Calculated properties

MgO (space group Fm-3m), Gd on Mg's site, charge +1, no free-carrier scattering
functional: PBEsol (partly with r2SCAN force constants) + T-matrix and Boltzmann transport
remark: the same calculation in r2SCAN missed its lab check on dopants that give free carriers; the defect's scattering is probably a little low
threshold defect concentration (lowering the lattice thermal conductivity at 300 K by 10%): 1.6e+19 cm⁻³
threshold defect concentration (lowering the lattice thermal conductivity at 300 K by 50%): 2.3e+20 cm⁻³

beta-silicon carbide, I_{C}, +3 charge state, excluding phonon scattering by free carriers
functional: r2SCAN + T-matrix and Boltzmann transport
remark: this method missed its lab check on dopants that give free carriers; the defect's scattering is probably a little low; may not be converged in the phonon mesh
threshold defect concentration (lowering the lattice thermal conductivity at 300 K by 10%): 1.5e+18 cm⁻³
threshold defect concentration (lowering the lattice thermal conductivity at 300 K by 50%): 3.8e+19 cm⁻³

zincblende gallium arsenide (space group F-43m), C_{As}, -1 charge state, excluding phonon scattering by free carriers
functional: HSE06 (partly with r2SCAN force constants) + T-matrix and Boltzmann transport
remark: the same calculation in r2SCAN missed its lab check on dopants that give free carriers; the defect's scattering is probably a little low
threshold defect concentration (lowering the lattice thermal conductivity at 300 K by 10%): 2e+19 cm⁻³
threshold defect concentration (lowering the lattice thermal conductivity at 300 K by 50%): 3.8e+20 cm⁻³

wurtzite AlN (space group P63mc), Li on Al's site, charge -2, no free-carrier scattering, averaged over directions
functional: PBEsol (partly with r2SCAN force constants) + T-matrix and Boltzmann transport
remark: the same calculation in r2SCAN missed its lab check on dopants that give free carriers; the defect's scattering is probably a little low
threshold defect concentration (lowering the lattice thermal conductivity at 300 K by 10%): 1.6e+19 cm⁻³
threshold defect concentration (lowering the lattice thermal conductivity at 300 K by 50%): 2.1e+20 cm⁻³

β-gallium oxide, F_{i}, charge state -1, free-carrier scattering neglected, directionally averaged
functional: r2SCAN + T-matrix and Boltzmann transport
remark: this method missed its lab check on dopants that give free carriers; the defect's scattering is probably a little low
threshold defect concentration (lowering the lattice thermal conductivity at 300 K by 10%): 6.7e+19 cm⁻³

β-silicon nitride, Fe_{Si}, isotropic average, -1 charge state, 5 unpaired spins, electron-phonon scattering not included
functional: PBEsol (partly with r2SCAN force constants) + T-matrix and Boltzmann transport
remark: the same calculation in r2SCAN missed its lab check on dopants that give free carriers; the defect's scattering is probably a little low; leaves out scattering by the defect's spin or reorientation; this method makes the pure crystal's conductivity far too high; a defect's relative effect may be much too large
threshold defect concentration (lowering the lattice thermal conductivity at 300 K by 10%): 5.7e+18 cm⁻³
threshold defect concentration (lowering the lattice thermal conductivity at 300 K by 50%): 8.9e+19 cm⁻³

zinc-blende InAs (space group F-43m), Te on As's site, charge +1, no free-carrier scattering
functional: HSE06 (partly with r2SCAN force constants) + T-matrix and Boltzmann transport
remark: the same calculation in r2SCAN missed its lab check on dopants that give free carriers; the defect's scattering is probably a little low
threshold defect concentration (lowering the lattice thermal conductivity at 300 K by 10%): 2.1e+19 cm⁻³
threshold defect concentration (lowering the lattice thermal conductivity at 300 K by 50%): 4.3e+20 cm⁻³

cubic BAs (space group F-43m), Zn on B's site, charge -1, no free-carrier scattering
functional: HSE06 (partly with r2SCAN force constants) + T-matrix and Boltzmann transport
remark: the same calculation in r2SCAN missed its lab check on dopants that give free carriers
threshold defect concentration (lowering the lattice thermal conductivity at 300 K by 10%): 4.4e+17 cm⁻³
threshold defect concentration (lowering the lattice thermal conductivity at 300 K by 50%): 4.9e+18 cm⁻³